First-principles data

crystal; case; functional; remark; transition level above valence band of amorphous Al2O3 (+1/0) [eV]
oxygen interstitial close to the amorphous Al₂O₃/amorphous SiO₂ interface; depth 3.4 Å in amorphous Al₂O₃ measured from interface 1, bonds to 1 O and 1 Si in the +1 charge state and to 2 Si in the -2 state; HISS; "one site in one model; the defect moves or rebonds away from this site; its depth differs with its charge; the same calculation in HSE06 missed its lab check"; 1.32